Calculated properties

r2SCAN+rVV10 gives rock-salt ScSe [Fm-3m, No. 225] a density ρ of 5.11 g/cm³, an energy relative to the most stable decomposition products of 33 meV atom⁻¹, a cohesive energy of 5.29 eV/atom and a N(EF) of 0.59 per eV per atom.